tetragonal iron trigallide (001)/cubic scandium nitride (100) stack; r2SCAN+rVV10; interface separation energy 1.34 J/m^2; minimum atom–atom distance between film and substrate 2.00 Å; interfacial dipole energy 1.07 eV
anti-PbCl2-type cesium sulfide (100)/titanium dioxide (112) [I4_1/amd] stack; r2SCAN+rVV10; interface separation energy 0.40 J/m^2; minimum atom–atom distance between film and substrate 3.09 Å; interfacial dipole energy -3.21 eV
gallium(010)–TiO2-terminated cubic perovskite-structured strontium titanate (001) interface; r2SCAN+rVV10 (remark: this method failed a lab check: a work of adhesion's change between two substrates); work of interfacial separation per unit area 0.78 J/m^2; work of adhesion (limited to the metal's work of cohesion) 0.78 J/m^2; wetting angle θ 114 degrees
orthorhombic GeAsSe(001)/cubic Ca3BiN(100) stack; r2SCAN+rVV10; interface separation energy 1.15 J/m^2; minimum atom–atom distance between film and substrate 1.80 Å; interfacial dipole energy 2.06 eV
hexagonal vanadium aluminum carbide (0001)/monoclinic tantalum ditelluride (20-1) stack; r2SCAN+rVV10; interface separation energy 2.19 J/m^2; minimum atom–atom distance between film and substrate 2.57 Å; CPD 0.11 eV
silver(001)–thortveitite-structured scandium disilicate (110) interface; r2SCAN+rVV10 (remark: this method failed a lab check: a work of adhesion's change between two substrates); work of interfacial separation per unit area 0.59 J/m^2; work of adhesion (limited to the metal's work of cohesion) 0.59 J/m^2; wetting angle θ 123 degrees
tetragonal zinc tin phosphide (101)/tetragonal zinc silicon arsenide (101) stack, lattice match 2; r2SCAN+rVV10; interface separation work (W_sep) 1.95 J/m^2; d_min across the interface 2.26 Å; dipole at the interface 0.03 eV
cubic hafnium carbide (100)/rhombohedral gallium oxide (01-12) stack; r2SCAN+rVV10 (remark: this method failed a lab check: work of separation); interface separation energy 1.27 J/m^2
B2 PrMg(100)/tetragonal strontium peroxide (001) stack; r2SCAN+rVV10 (remark: this method failed a lab check: work of separation); interface separation energy 8.10 J/m^2
orthorhombic iridium monosilicide (010)/cubic zinc selenide (110) stack; r2SCAN+rVV10 (remark: this method failed a lab check: work of separation); interface separation energy 1.19 J/m^2
orthorhombic nickel monosilicide (001)/cubic lead telluride (100) stack; r2SCAN+rVV10 (remark: this method failed a lab check: work of separation); interface separation energy 1.09 J/m^2
palladium(001)–TiSi-terminated Mn5Si3-structured pentatitanium trisilicide (10−11) interface; r2SCAN+rVV10 (remark: this method failed its lab check); work of interfacial separation per unit area 4.70 J/m^2; work of adhesion (limited to the metal's work of cohesion) 4.20 J/m^2; wetting angle θ 0 degrees